formula  case  theory  remark  mean hop length along the easiest endless path [Å]
additional O atom in a-Al60Ti40  average over simulation cells  r2SCAN on a learned potential's geometries  a learned potential made the glass  1.5
an extra B atom in amorphous MoN  mean over cells  r2SCAN on a learned potential's geometries  the chain of hops may not join up in DFT; a learned potential made the glass  1.0
an extra H atom in amorphous Ti37Al27C36  mean over cells  r2SCAN on a learned potential's geometries  a learned potential made the glass  1.5
additional C atom in a-Ti42Si8N50  average over simulation cells  r2SCAN on a learned potential's geometries  a learned potential made the glass  1.2